DFT results

Q: What does GGA-PBEsol give for the Σ67 (972)[-111] symmetric tilt grain boundary in bcc W (remark: not checked against measurements)?
A: The work of separation is 5.06 J/m².

Q: What does GGA-PBEsol give for the perovskite compound LaAlO3 ((111) film at 0% biaxial strain, space group C2/c, pseudocubic axes a ≤ b ≤ c) (remark: the same calculation in PBEsol on the r2SCAN+rVV10 structure missed its lab check)?
A: The optical permittivity along a is 4.72, the optical permittivity along b is 4.79 and the optical permittivity along c is 4.79.

Q: What does HSE06 give for a dangling orbital on arsenic back-bonded to two Ga atoms close to where Al2O3 meets the As-terminated (001) face of GaAs (0.7 Å into the GaAs from interface 1, the upper As-terminated (001) face of GaAs against Al2O3) (remark: one site in one model; a metastable level; this method failed its lab check on Si and SiC)?
A: The transition level above valence band of amorphous Al2O3 (0/-1) is 4.65 eV and the transition level below conduction band of amorphous Al2O3 (0/-1) is 0.79 eV.

Task: estimate the CCSD(T)//ωB97X-D3(BJ) result for the reaction IrH(CO)2(g) + e⁻ → Ir(CO)2⁺(g) + H(g) + 2e⁻ (remark: not checked against measurements; a ground state's spin is unsure).
Answer: thermochemical threshold energy at 0 K 11.28 eV

Q: What does CCSD(T)//ωB97X-D3(BJ) give for electron-impact ion-pair formation from gas-phase MoCl2(OH) yielding MoCl2⁺ and OH⁻ (remark: not checked against measurements)?
A: The thermochemical threshold energy at 0 K is 11.14 eV.

Q: What does HSE06 on r²SCAN geometries give for an O atom (bonded to 1 In and 2 Ga; 3.83 Å from the defect) at an O vacancy holding two H (charge +2; as one H on metal and a hydroxyl; the missing O was bonded to 3 In and 1 Zn; nearest metals In at 2.0 Å, Zn at 2.1 Å, In at 2.3 Å, In at 2.7 Å and Ga at 3.1 Å) in amorphous 4:2:3 indium-gallium-zinc oxide (remark: such values missed their lab check; a learned potential made the glass; the sign means little, as η is near 1)?
A: The quadrupole coupling C_Q of ¹⁷O is 4.71 MHz.

Q: What does HSE06 give for an As DB (AsGaIn back-bonded) near Al2O3/In0.5Ga0.5As(001) with As termination (1.3 Å into the In0.5Ga0.5As from interface 2, the lower As-terminated (001) face of In0.5Ga0.5As against Al2O3) (remark: one site in one model; one charge is only metastable; this method failed its lab check on Si and SiC)?
A: The transition level above valence band of In0.5Ga0.5As (0/-1) is -0.17 eV.

Task: estimate the transition-state theory on r²SCAN+rVV10 result for Pt/Pt(100), single adatom (remark: this method missed its lab check on barriers).
Answer: rate per path of hopping in the easiest direction (25 °C) 3.5e-07 s⁻¹, rate per path of hopping in the easiest direction (100 °C) 0.0021 s⁻¹, rate per path of hopping in the easiest direction (250 °C) 42 s⁻¹ and rate per path of hopping in the easiest direction (400 °C) 10000 s⁻¹